Simulation summary

Compound, Symmetry, Case, Theory, Remark, Result
Y8Ni, P-62m, "neutral Ni interstitial, 27-atom cell", r2SCAN, -, maximum change in position of a host atom 0.772 Å
YScGe2, Pmc21, -, PBEsol, -, cell volume per atom 20.4 Å³ per atom
Cu2Mg2Sr3As4, "P-3m1, #164", -, LDA, -, computed maximum bandgap in the neighbourhood of the Fermi energy 0.283 eV; computed E_gap (HOMO-LUMO) 0.283 eV
MgYNi2Ga2, P-3m1, -, PBEsol+DMFT, -, maximum dynamically screened moment of a d shell in the paramagnetic state 0.039 μ_B; largest unscreened (instantaneous) d-shell local moment 0.969 μ_B; quasiparticle mass renormalisation 1.151
CaTaGe, P4/nmm, -, PET-OMat-S (machine-learned potential), -, elastic constant C11 103.2 GPa; elastic constant C12 104.6 GPa; elastic constant C13 30.75 GPa; elastic constant C33 89.41 GPa; elastic constant C44 42.59 GPa
Al5Ru, "I4/mcm, #140", "neutral Al vacancy defect (2-fold site), supercell size: 24 atoms, chemical potential limit: Ru-rich", MS-B86bl, -, formation enthalpy 1.81 eV
HfTi2Ga2, P4/mbm, -, PET-OMAD-S (machine-learned potential), -, bulk modulus B 116 GPa
In2SbAsS6Se2, P1, -, PET-OMAD-S (machine-learned potential), -, bulk modulus B 15 GPa
In2CuPd3 (110), "P4/mmm, #123", 4.6 Å thick, PET-MAD-S 1.6 (machine-learned potential), -, surface formation energy 1.02 J m-2
As2OS2, "P1, #1", "neutral As vacancy defect (site 4 of 4), supercell size: 30 atoms, reference: pure elements", r²SCAN+D3(BJ), -, formation enthalpy 1.61 eV
AlGa3PAs3 (11-20), "P3m1, #156", 5.9 Å thick, AM05, doubtful: it includes the strain energy of another functional's geometry, surface formation energy 0.66 J m-2
Al4GaFe5 (101), "P4/mmm, #123", 8.4 Å thick, PBEsol, -, magnetization M 0.56 μ_B/atom
ZrPbTl2S4, "C2/c, #15", "neutral Li interstitial defect, supercell size: 32 atoms, reference: pure elements", r2SCAN, -, formation enthalpy 0.12 eV
Mg3SSe2, Cc, "(010) surface, 12.4 Å film", r2SCAN, -, computed electronic band gap 3.46 eV
GaZn3Ca2Ge4, "P-4m2, #115", "neutral Zn-on-Ge antisite (site 3 of 3), supercell size: 30 atoms, reference: pure elements", HSE06, doubtful: it includes the strain energy of another functional's geometry, formation enthalpy 0.40 eV
AlSiP3 (100), "Pnma, #62", 5.9 Å thick, PBEsol+D3(BJ), "doubtful: the cells may differ in a second way, such as a distortion that only some of them made, so their differences needn't come from the stated change", valence band maximum below the vacuum level 5.21 eV
AlGa3PSb3, -, "(11-20) slab, ~8 Å thick, indexed on the ordered crystal's axes", HISS, -, computed electronic band gap 1.63 eV
TaVO4, "I4_1md, #109", "neutral Ta vacancy defect, supercell size: 36 atoms, reference: pure elements", r2SCAN, -, formation enthalpy 7.11 eV
In2ZnRh4Fe, "P4/mmm, #123", "Sn at the In position (site 1 of 2), 25% Sn doping", r2SCAN, -, density of states within about 0.4 eV of the Fermi energy 0.425 states/eV per atom; electron spin polarization in an energy window around EF -38.58 %; cell spin magnetic moment 8.996 μ_B; largest local spin magnetic moment μ_spin 3.505 μ_B
karrooite (Ti2MgO5), "Cmcm, #63", "Ga at the Mg position, 1 of 6 replaced", r²SCAN+D3(BJ)-ATM, -, cell spin magnetic moment 1 μ_B; largest local spin magnetic moment μ_spin 0.088 μ_B
Cu3AsSe4, "I-42m, #121", "P at the Cu position (site 2 of 2), 1 of 12 replaced", vdW-DF3-opt2, -, substitution energy 1.61 eV
VTi5N3, "Cmmm, #65", -, HSE06, "doubtful: a missing or small moment may come from starting with too little spin, or none", density of states within about 0.4 eV of the Fermi energy 0.392 states/eV per atom
YLaBC2, "I4mm, #107", -, r²SCAN+SOC, -, computed electronic band gap 0.00 eV
LaGa3Al, I4mm, "(100) surface, 6.7 Å film", PET-OMAD-S (machine-learned potential), -, surface formation energy 0.57 J m-2
NiNbB2 (001), "Pnma, #62", 12.2 Å thick, HSE06, -, density of states within about 0.2 eV of the Fermi energy 0.365 states/eV per atom
La5Mg4Sr, "P4/mmm, #123", "Ca at the La position (8-fold site), 1 of 20 replaced", r2SCAN, -, density of states within about 0.4 eV of the Fermi energy 1.103 states/eV per atom
NbYbBa2O6, "Fm-3m, #225", "N at the O position, 1 of 18 replaced", PBEsol, -, substitution energy 5.45 eV
NbTi4Zr2N7, "R-3m, #166", -, MN15-L, -, density of states within about 0.4 eV of the Fermi energy 0.367 states/eV per atom
PdZr6Se2 (10-10), "P-62m, #189", 19.3 Å thick, r²SCAN+SOC, -, density of states within about 0.2 eV of the Fermi energy 0.805 states/eV per atom
tetragonal antiperovskite Li2HOCl, -, "2D slab, 5 ML", r²SCAN+D3(BJ), -, energy of cleavage 2.26 J m-2
Ir4Co5, -, "(110) film, about 11 Å thick ({100} on the underlying cubic axes), with Ni for the outermost Co", HSE06, -, magnetization M 1.13 μ_B/atom
Hf3S3Se2Te, "P3m1, #156", "Br at the Te position, 1 of 4 replaced", LDA, -, density of states within about 0.4 eV of the Fermi energy 0.250 states/eV per atom